Calculated properties

Compound, Symmetry, Functional, Remark, Energy relative to the composition-weighted average of AlN and GaN in their P63mc forms [meV/atom]
AlGa3N4, Cm, HSE06, doubtful: it includes the strain energy of another functional's geometry, 4.689